Computed values

Crystal	System	Theory	Mean distance from N to 4 Cu neighbours (for the defect's N) [Å]
cuprite cuprous oxide	N_O, charge -1, Td symmetry	HSE06 at r2SCAN's lattice	1.811